DFT results

r²SCAN+rVV10 run on amorphous SiO_x (x = 1.5) in a supercell of composition Si44O66, one H2 molecule, at one cell's lowest site, centred 2.84 Å from the nearest atom of the undisturbed glass, closest contact H to O 2.54 Å (remark: not checked against measurements; the glass is a bond-switching model) finished: binding energy of the dissolved species in the host (free gas as zero, negative if bound) = -0.13 eV, ZPE correction to the solution energy = 0.07 eV